Calculated properties

DFT-r2SCAN predicts that Ta<sub>2</sub>S<sub>5</sub> [C2/m, monoclinic] has a magnetization M of 0.0 μB per atom. DFT-r2SCAN gives a Li<sub>6</sub>LaAs<sub>3</sub>(01-15) slab [R-3m, rhombohedral] a surface energy per unit area of 0.8 J/m^2. DFT-r2SCAN gives SrMoSiO<sub>6</sub> [P2/c, monoclinic] (non-spin-polarized) an atomic volume of 14 A^3/atom. DFT-r2SCAN predicts that TiCrIr2 [I4/mmm] has a bulk elastic modulus of 242 GPa.